crystal  symmetry  case  functional  remark  result
Si  Fd-3m, #227  periodically ordered alloy containing 1 As_Si per 8 Si lattice sites, charge-neutral Si$_7$As cell with P-43m symmetry, sheared on the (111) plane in the [11-2] direction, remaining stresses relaxed to zero  PBEsol  -  true shear stress (at 21% shear strain) 3.23 GPa; true shear stress (at 24.5% shear strain) 3.83 GPa; true shear stress (at 28% shear strain) 4.54 GPa; true shear stress (at 31.5% shear strain) 5.10 GPa; true shear stress (at 33.9% shear strain) 5.20 GPa; true shear stress (at 35% shear strain) 5.17 GPa
β-Si$_3$N$_4$(0001) slab terminated by 6.0 NH$_2$ and 6.0 NH per square nanometer of surface  -  C atom (in C5H13O2Si; bonded to 3 H and O; 3.2 Å above the adsorbate-free surface's top heavy atom) of the adsorbed product of the step N-H* + Si(nPr)(OMe)3 → N-Si(nPr)(OMe)2* + MeOH, adsorbate coverage of 0.67 per nm²  r2SCAN on r2SCAN+rVV10 geometries  the product may have lower forms  Bader charge of C (ground state) 0.49 e; Bader charge of C (with the core hole, counting its charge) -0.56 e; adsorbate's gain of Bader electrons with the core hole (which overstates the charge transfer) 0.10